DFT results

crystal, space group, system, functional, result
Pb4HgS3Se2, "I4mm, #107", -, r2SCAN, electronic DOS in a window of about ±0.2 eV centered on the Fermi energy 0.047 states/eV per atom
intermetallic Ba2CuZn, "R3m, #160", under 4.5 GPa pressure, HSE06, electronic DOS in a window of about ±0.2 eV centered on the Fermi energy 0.713 states/eV per atom; average electron speed at the Fermi level 3.731 10⁵ m/s
intermetallic Mn5Ni, "P-62m, #189", -, PBEsol, electronic DOS in a window of about ±0.2 eV centered on the Fermi energy 1.280 states/eV per atom; modulus of rigidity (Hill average) 132.2 GPa; aggregate Young's modulus Y (VRH) 346.3 GPa; elastic modulus C11 470.6 GPa; elastic modulus C12 254.2 GPa; elastic modulus C13 178.6 GPa
MgTlO6Br, P312, -, PBEsol, electronic DOS in a window of about ±0.2 eV centered on the Fermi energy 0.488 states/eV per atom; modulus of rigidity (Hill average) 42.92 GPa; aggregate Young's modulus Y (VRH) 114.8 GPa; elastic modulus C11 215.0 GPa; elastic modulus C12 100.3 GPa; elastic modulus C13 68.92 GPa